{"formula": "C10H6N4O4", "sg": "Fmmm", "case": "at a pressure of 0.5 GPa", "xc": "HSE03", "theoretical band gap [eV]": 2.71}
{"formula": "Nb2Sb4Si4TaV", "sg": "I4mm", "xc": "r2SCAN meta-GGA", "crystal density [g/cc]": 7.894, "nearest-neighbor distance averaged over all atoms [Å]": 2.669, "unit-cell parameter a [Å]": 5.136, "cell parameter along the c axis [Å]": 16.22, "average distance from the Si site to its 8 nearest neighbors [Å]": 2.609}
{"formula": "Ag3NbS3Te", "sg": "R3m", "xc": "PET-MAD-S 1.6 (machine-learned potential)", "lowest zone-centre optic mode frequency (negative when imaginary) [cm^-1]": 32.22}
{"formula": "rubidium potassium lead arsenide RbKPb2As2", "sg": "P3m1", "xc": "PET-MAD-S 1.6 (machine-learned potential)", "lowest zone-centre optic mode frequency (negative when imaginary) [cm^-1]": 33.17}
{"formula": "CsKH2I4", "sg": "I422", "xc": "TPSSh", "theoretical band gap [eV]": 4.66}
{"formula": "lithium lutetium niobium oxide LiLu2NbO6", "sg": "P21/c", "case": "using the LiLa2NbO6 cell parameters", "xc": "r2SCAN meta-GGA", "theoretical band gap [eV]": 3.95}
{"formula": "intermetallic MnCu5", "sg": "Cmmm", "xc": "DFT (PBEsol)", "magnetization M [μB per atom]": 0.64}
{"formula": "AlB4N5", "sg": "I-4", "case": "-1.5% uniaxial strain along [001]", "xc": "DFT (PBEsol)", "V/N [Å3/atom]": 6.6}